O$_{2}$SrZn [#63] | SevenNet-l3i5+D3(BJ) (machine-learned potential) | ΔH$_{f}$ -2.2 eV atom⁻¹
LaPdGaSi [R3m] | DFT (r2SCAN) | ΔH$_{f}$ -0.9 eV atom⁻¹
MgSb$_{2}$ [#98] | rMS-RPBEl | ΔH$_{f}$ -0.2 eV atom⁻¹
Br$_{6}$MgSn [#148] | PET-MAD-S 1.6 (machine-learned potential) | ΔH$_{f}$ -1.2 eV atom⁻¹
BrCl$_{5}$GaLuRb$_{2}$ [#1] | DFT (r2SCAN) | ΔH$_{f}$ -2.1 eV atom⁻¹
GaGe [#36] | DFT-LDA | ΔH$_{f}$ 0.1 eV atom⁻¹
LaNaSSe [#12] | r²SCAN+D3(BJ)-ATM (remark: doubtful: it includes the strain energy of another functional's geometry) | ΔH$_{f}$ -2.1 eV atom⁻¹
Al$_{4}$Co$_{3}$Rh [#123] | hybrid DFT (HSE06) | ΔH$_{f}$ -0.7 eV atom⁻¹